[r²SCAN on r²SCAN+rVV10 geometries] pristine am-InGaZnO4 surface, surface In atom (bonded to 3 O, and to C of the adsorbate; 0.5 Å below the adsorbate-free surface's top heavy atom) beside reacted MgCp2 (split into C5H5Mg (on O and Zn) and C5H5 (on In)), coverage 0.86 per nm² (remark: one small patch, and a learned potential made the glass; other products may be lower): ground-state Bader charge of In = 1.62 e, Bader charge on In in the core-hole state, including the charge of the hole = 1.97 e